Simulation summary

t-ZrO2:La (P42/nmc) with 6.25% La on the cation sublattice and 1.56% charge-compensating V_O on the O sublattice, coherent with the (111) plane of the polar phase at -2% biaxial strain, in its own most stable orientation, one SQS supercell (Zr30La2O63)
functional: r2SCAN+rVV10
mean Bader charge on La atoms: 2.15 e
mean Bader charge on Zr atoms: 2.69 e
mean Bader charge on O atoms: -1.35 e